Calculated properties

Co4Ni4Pt5 (space group #87) / r2SCAN meta-GGA / states at the Fermi level per eV per atom of its element (Co 3d) 0.90 / states at the Fermi level per eV per atom of its element (Ni 3d) 0.60 / states at the Fermi level per eV per atom of its element (Pt 5d) 0.32